DFT results

Calculations on Sn substituting for Al in MnAl2Si in P63/mmc (1 in 16) with LDA yield an electronic density of states near the Fermi level (within about 0.4 eV) of 0.414 states/eV per atom. With v2-sregTM, we obtain for Br$_{Te}$ in CuSbTe in P2$_{1}$3 (1 of 8 replaced) an electronic density of states near the Fermi level (within about 0.4 eV) of 0.537 states/eV per atom. With MS-PBEl, we obtain for HfNbSn2S8 in Pm an electronic density of states near the Fermi level (within about 0.4 eV) of 0.264 states/eV per atom. Calculations on Co$_{V}$ in V$_{2}$MnO$_{4}$ in I4$_{1}$/amd (1 of 8 replaced) with r2SCAN+rVV10 (remark: not the ground state; doubtful: the cells may differ in a second way, such as a distortion that only some of them made, so their differences needn't come from the stated change) yield an electronic density of states near the Fermi level (within about 0.4 eV) of 0.368 states/eV per atom.